DFT results

Formula & Space group & Case & Theory & Computed smallest direct gap [eV] \\
\hline
PtSe & P4$_{2}$/mmc, #131 & keeping the PtS lattice & revTPSS & 0.791 \\
In$_{2}$Al$_{5}$Sb$_{7}$ & I$\bar{4}$m2, #119 & - & DFT-PBEsol & 0.840 \\